Crystal	Space group	Case	Method	Result
Ba$_4$Nb$_2$TeO$_{12}$	R3m	600 K	r²SCAN	median mean free path Λ of thermal energy carriers 11 nm; median v$_g$ of heat-carrying phonons 2.7 km/s; median τ of heat-carrying phonons 3.2 ps
magnesiotaaffeite-2N'2S (Mg$_3$BeAl$_8$O$_{16}$)	-	-	r²SCAN	√⟨u_c²⟩ of O at 298 K 0.061 Å; root-mean-square displacement of oxygen perpendicular to the c axis at 298 K 0.061 Å